LAK on r²SCAN geometries run on low-density a-InGaZnO4 model with ρ = 5.24 g·cm⁻³, Zn atom (bonded to 3 O; to 4 O without the defect; 2.92 Å from the defect) at an O vacancy (charge 0; the missing O was bonded to 1 In and 2 Zn; nearest metals In at 1.7 Å, Zn at 1.7 Å, Zn at 2.9 Å, Ga at 3.1 Å and Ga at 3.3 Å) (remark: such values missed their lab check; a learned potential made the glass) finished: ⁶⁷Zn C_Q = 53.2 MHz